Computed values

Task: estimate the HSE06 hybrid DFT result for Tl2Hf(BO3)2 (space group R-3m, rhombohedral).
Answer: calculated minimum direct energy gap 4.82 eV and bandgap calculated with spin–orbit coupling (SOC) 4.52 eV